| compound | system | functional | remark | result |
|---|---|---|---|---|
| BPSG with an atomic ratio B:P:Si = 3:2:14 (modeled as Si28B6P4O75) | reaction B-O + H2O → B-OH + H-O of one molecule with one B-O bond, at one 1.36 Å bond picked for a low transition state, with the attacked B bonded to 3 O, and the leaving O to 1 B and 1 Si at an angle of 160° to the bond, with the molecule beside it, before it reacts | r²SCAN+rVV10 | the glass is a bond-switching model | Bader charge of the attacked B 2.46 e; Bader charge of the leaving O -1.64 e; Bader charge of the molecule's O -1.35 e; Bader charge of the transferred H 0.65 e |
| SiBCN (amorphous, 8 at% H, model formula Si28B24N54C8H10) | reaction B-C + H2 → B-H + H-C of one molecule with one B-C bond, at one 1.64 Å bond picked for a low transition state, with the attacked B bonded to 1 N and 2 C, and the leaving C to 2 B and 2 Si at angles of 91°, 117° and 121° to the bond, before the molecule comes | r²SCAN+rVV10 | the glass is a bond-switching model | Bader charge of the attacked B 1.93 e; Bader charge of the leaving C -2.56 e |
| borosilicate glass with four B to 15 Si (modelled as Si30B8O72) | reaction B-O + NH3 → B-NH2 + H-O of one molecule with one B-O bond, at one 1.36 Å bond picked as typical, with the attacked B bonded to 3 O, and the leaving O to 1 B and 1 Si at an angle of 145° to the bond, with the molecule beside it, before it reacts | r²SCAN+rVV10 | the glass is a bond-switching model; other bonds change too | Bader charge of the attacked B 2.43 e; Bader charge of the leaving O -1.63 e; Bader charge of the molecule's N -1.34 e; Bader charge of the transferred H 0.47 e |